Calculated properties

With DFT-LDA, we obtain for a neutral Ge vacancy (site 4 of 8) in SnGe2 [Pmm2] (24-atom cell) a N(E) within ~0.4 eV of EF of 0.246 states/eV per atom.